DFT results

HfO2 in Pca21, N on O's site, on the O site with 4 Hf neighbours at a mean 2.18 Å, net spin 0 μB at charge +5 and 1 μB at charge +4, in a metastable form at charge +4 / DD-r²SCAN (remark: it has rearranged away from the named sites; one charge is never the lowest (negative U); an unsure charge correction; a lower structure may be missing) / transition level above valence band (+5/+4) 4.23 eV / transition level below conduction band (+5/+4) 2.64 eV
4H-SiC in P63mc, F on C's site next to interstitial F, on the quasi-cubic site of C, net spin 1 μB at charge +1 and 0 μB at charge 0 / DD-r²SCAN / transition level above valence band (+1/0) 2.95 eV / transition level below conduction band (+1/0) 0.56 eV